Computed values

amorphous InGaZnO<sub>4</sub> (a-InGaZnO<sub>4</sub>), O atom (bonded to 2 In, 1 Ga and 1 Zn; 3.01 Å from the defect) at an O vacancy holding two H (charge 0; as two H on metals; the missing O was bonded to 2 In, 1 Ga and 1 Zn; nearest metals Ga at 2.1 Å, In at 2.2 Å, Zn at 2.3 Å, In at 2.5 Å and Zn at 3.2 Å); DFT-r2SCAN (remark: such values missed their lab check; a learned potential made the glass; the sign means little, as η is near 1); quadrupole coupling C_Q of ¹⁷O -1.80 MHz; field-gradient asymmetry η 0.92
tetragonal molybdenum disilicide [I4/mmm], C11b phase, under uniaxial compressive stress along [100]; DFT-r2SCAN; distance between the Si-Si neighbours that the load stretches most (at 0% compressive strain) 2.575 Å; distance between the Si-Si neighbours that the load stretches most (at 0.8% compressive strain) 2.579 Å; distance between the Si-Si neighbours that the load stretches most (at 2% compressive strain) 2.584 Å; distance between the Si-Si neighbours that the load stretches most (at 4% compressive strain) 2.594 Å; distance between the Si-Si neighbours that the load stretches most (at 6% compressive strain) 2.606 Å; distance between the Si-Si neighbours that the load stretches most (at 8% compressive strain) 2.619 Å
non-crystalline In–Ga–Zn oxide with [In]:[Ga]:[Zn] = 2:3:1, O atom (bonded to 2 In and 2 Ga; to 2 In and 1 Ga without the defect; 3.32 Å from the defect) at an O vacancy holding one H (charge -1; as H on metal; the missing O was bonded to 2 In, 1 Ga and 1 Zn; nearest metals In at 1.5 Å, In at 1.8 Å, In at 2.6 Å, In at 2.8 Å and Ga at 3.4 Å); DFT-r2SCAN (remark: not checked against measurements; a learned potential made the glass; metals trap two of the electrons, and in HSE06 such forms are almost never as stable as charge +1; without the cell's charged background, about 0.2 eV higher per unit of positive charge; with the core hole its sign may differ); initial-state O 1s binding-energy shift (relative to its element's mean in the defect-free film) 0.15 eV; initial-state O 1s binding-energy shift (relative to the same atom without the defect) 0.23 eV
polar orthorhombic (Pca21) Hf0.5Zr0.5O2 with Ge on 9.38% of the cation sites, stress-free, one quasi-random Zr15Hf14Ge3O64 cell; DFT-HSE06 (remark: not checked against measurements; the polar phase is strongly distorted); mean optical permittivity 4.48
wurtzite Al<sub>0.75</sub>Sc<sub>0.25</sub>N carrying Si on the cation sublattice at 8.33% site occupancy and C on the anion sublattice at 8.33% site occupancy, fully relaxed, single Al<sub>32</sub>Sc<sub>12</sub>Si<sub>4</sub>C<sub>4</sub>N<sub>44</sub> SQS; DFT-HSE06; longitudinal sound speed along c at open circuit 9.36 km/s
hydroxylated (111) surface of bixbyite-type In<sub>2</sub>O<sub>3</sub>, bearing 3.4 bridging OH groups per square nanometre, reaction OH* + MeSO3H → O3SMe* + H2O (surface group's replacement), slab model with a 1.78 nm² lateral cell; rev-vdW-DF2//r2SCAN+rVV10 (remark: not checked against measurements); reaction energy (from the separated reactants to the separated products, at the best site found) -1.45 eV
a 4-layer stack of InSe in AbbA BccB CbbC AccA stacking, sites lettered from the bottom, anions in capitals; rev-vdW-DF2 (remark: not checked against measurements); lattice constant (fixed at the lone layer's) 4.035 Å; interlayer binding energy (per interface) 15.75 meV/Å²; electrostatic potential step (vacuum above minus below) 0.0 mV; out-of-plane 2D polarization (positive upward) 0.000 pC/m
molybdenum in place of an tungsten atom in amorphous W<sub>50</sub>Si<sub>20</sub>N<sub>30</sub>, avg. over sites; PBEsol on r2SCAN geometries (remark: not checked against measurements; a learned potential made the glass); substitution energy (against bulk Mo and bulk W) -0.28 eV
an isolated pair of neutral Li atoms, lowest electronic state found, spin-unrestricted; scalar-relativistic r2SCAN; expectation value of S² (1.2 Å apart) 2.00; expectation value of S² (1.3 Å apart) 2.00; expectation value of S² (1.4 Å apart) 0.00; expectation value of S² (1.5 Å apart) 0.00; expectation value of S² (1.6 Å apart) 0.00; expectation value of S² (1.8 Å apart) 0.00
the reaction IrH(PF3)3* → Ir(PF3)3* + H* on Ir(111); optB88-vdW//rev-vdW-DF2 (remark: this method puts whole depositions too far uphill); reaction energy (each species adsorbed separately) -0.28 eV
wurtzite aluminum nitride, Al vacancy, charge 0, spin 3/2, about C3v symmetry, nucleus: N with 3 Al at 1.86 to 1.88 Å, with the most spin, mean of 3 alike; DFT-HSE06; net p spin on the atom (in its PAW sphere) 0.454 electrons
stack of α-In2Se3-type In2S3 (fourfold side down), α-In2Se3-type In2S3 (fourfold side up) and α-In2Se3-type In2S3 (fourfold side down) (bottom to top) in AbBcA BcAaB AbBcA stacking, stacking listed bottom to top, anions in uppercase; rev-vdW-DF2 (remark: not checked against measurements); mean electrostatic potential at layer 2's atoms minus layer 1's (from the bottom) 6.0 mV; mean electrostatic potential at layer 3's atoms minus layer 2's (from the bottom) -17.4 mV